{"formula": "IrRhZn4Si2", "sg": "P-6m2", "case": "(11-20) surface, 10.1 Å film", "xc": "HISS", "density of states within about 0.2 eV of the Fermi level [states/eV per atom]": 0.220}